Calculated properties

[evGW@r2SCAN] Ga3AlN3P (R3m), (0001) plane strained biaxially by -0.5%: computed minimum direct band gap = 1.128 eV
[MACE-MPA-0 (machine-learned potential)] Zr4Si4Te2SeS (Ama2) (remark: doubtful: it relaxed to a cell whose proportions differ from the given one's by over 8%): transverse wave speed cT in a polycrystalline solid = 2.900 km/s, Debye temperature derived from elastic moduli = 347.4 K
[rev-vdW-DF2] WV2Se4Te2 (P3m1), ferromagnetically ordered: mean atomic volume = 22 Å³/atom
[vdW-DF3-opt1] W (Pm-3n): bulk modulus = 315 GPa; vs lab value: W (bcc, Im-3m): bulk modulus = 310.6 GPa (298 K)